crystal, symmetry, case, theory, remark, result, expt.
diamond cubic Si, "Fd-3m, #227", "F(i)-Te(Si) complex, charge 0, spin 1/2, about C3v symmetry, nucleus: Si with 4 Si at 2.35 to 2.36 Å, 3.68 Å from the atom with the most spin, mean of 6 alike", r2SCAN on HSE06 geometries, the cell is far too small for this state; sensitive to the k-mesh, spin-up minus spin-down electron count in the atom's Voronoi cell 0.011 electrons, -
BAs (F-43m) with 3.12% of the As atoms replaced by Te (1.1×10²¹ cm⁻³), -, "without spin-orbit coupling, periodic arrangement of neutral dopant atoms, undoped bulk r2SCAN cell dimensions", HSE06 on r2SCAN geometries, this method missed its lab check, "optical mass m_opt of the unperturbed host bands filled to the same electron concentration 0.368 m_0; unscreened plasma frequency ħω_p (rigid-band model of the undoped host, same electron density) 2.07 eV", -
pristine (001) facet of m-HfO2, -, "surface Hf atom (bonded to 5 O, and to Cl of the adsorbate; 0.9 Å below the adsorbate-free surface's top heavy atom; one of 2 alike) beside intact adsorbed AlCl3, 0.95 nm⁻² coverage", PBEsol ΔSCF on r2SCAN+rVV10 geometries, "its lab check passed, but had no case like this; the surface is metastable, as it has a lower form; its calibration, in a metal, may not carry over; at best metastable, as a reacted form is lower; less sure for a transition metal in a compound", binding energy Eb of the hafnium 4f7/2 level with respect to the vacuum level of the surface without adsorbates (calibrated to one measured line) 21.90 eV, -
amorphous GaZnO_x (Ga/Zn = 1/1), -, "Zn atom (bonded to 4 O at 1.90 to 2.18 Å), pristine structure from quench run 4", LAK on r2SCAN geometries, such values missed their lab check; a learned potential made the glass, ⁶⁷Zn quadrupolar coupling constant C_Q -33.6 MHz, -
the reaction CF3C(O)CHC(CF2)OH* → CF2C(O)CHC(CF3)O* + H* on Al/Cu-terminated η2-CuAl(001) (axes b < c < a), -, -, rev-vdW-DF2, this method missed its lab check; the surface itself rearranges, "ETS − EIS, with the adsorbed reactant as initial state 0.66 eV", -
perovskite SrZrO3 with 1 Nb for Zr and 1 N for O in 8 formula units, -, "lowest arrangement found, stress-free, space group P1, pseudocubic axes a ≤ b ≤ c", PBEsol on r2SCAN+rVV10 geometries, not checked against measurements, mean Born dynamical charge of strontium in the a direction 2.46 e; mean Born charge of strontium in the b direction 2.52 e; mean Sr Born charge Z* parallel to the c axis 2.51 e; mean Born dynamical charge of zirconium in the a direction 6.03 e; mean Born charge of zirconium in the b direction 6.01 e; mean Zr Born charge Z* parallel to the c axis 6.07 e, -
solid C12H27S3Sb (SMILES CC(C)(C)[S][Sb]([S]C(C)(C)C)[S]C(C)(C)C), -, "molecular crystal, space group P63, 2 formula units per primitive cell, an ordered model of a disordered crystal", rev-vdW-DF2, this method missed its lab check on differences between like compounds; this functional's sublimation energies depend on the pseudopotentials, sublimation enthalpy ΔH_sub at 298 K 127.3 kJ mol⁻¹, -
gas-phase dissociative ionization e⁻ + PMe2(NiPr2) → PMe2⁺ + NiPr2 + 2 e⁻, -, -, B2GP-PLYP-D3(BJ)//ωB97X-D3(BJ), not checked against measurements, thermochemical threshold at 0 K 10.81 eV, -
cubic SiC, "F-43m, #216", "W_Si at the C core of the 90° Shockley partial dislocation, Burgers vector 1/6⟨112⟩, line along ⟨110⟩, glide plane (111), core structure: glide set, with the double-period reconstruction, one defect per 12.3 Å of line", DFT-r2SCAN, -, "dNN(W), bulk, q = +1 1.99 Å; Löwdin partial charge of W in the bulk for the +1 charge state 1.16 e; Hirshfeld magnetic moment of W in the bulk in charge state +1 0.67 μB", -
ZrS2, P-3m1, 1T polytype, r2SCAN+rVV10, -, a 3.676 Å; unit-cell parameter c 5.857 Å, "a = 3.68, c = 5.85 Å (CdI2 type)"
intermediate of the gas-phase ligand exchange Ir(acac)(cod) + Al(CH3)3 → Ir(CH3)(cod) + Al(acac)(CH3)2, -, "singlet, with both the old and the new bonds; acac: acetylacetonate, cod: 1,5-cyclooctadiene", PBE0-D3(BJ)//ωB97X-D3(BJ), not checked against measurements, relative enthalpy at 298 K (vs. separated reactants) -91.0 kJ mol⁻¹, -
cubic Y2O3, Ia-3, "Al on Y's site, charge +2, spin 1, on the Y site with 6 O at a mean 2.28 Å, about C2 symmetry, nucleus: O with 1 Al at 1.85 Å and 3 Y at 2.43 to 2.66 Å, 2.81 Å from the atom with the most spin, mean of 2 alike", DD-PBE0 on HSE06 geometries, -, isotropic part of the ¹⁷O hyperfine tensor -5.65 MHz; anisotropic ¹⁷O hyperfine coupling constant b (A∥ = a + 2b) -4.37 MHz; ¹⁷O quadrupolar coupling constant CQ -2.13 MHz; spin-up minus spin-down electron count in the atom's Voronoi cell 0.090 electrons, -